Computed values

When the Bi_Te defect in Cd2HgSe2Te (space group Imm2) (1/5 substitution) is calculated with SevenNet-0 (machine-learned potential), the substitution energy is 0.84 eV. When the Br_Se defect (site 1 of 2) in MgGaAlSe2Te2 (space group P1) (1/10 substitution) is calculated with r2SCAN, the substitution energy is 0.89 eV.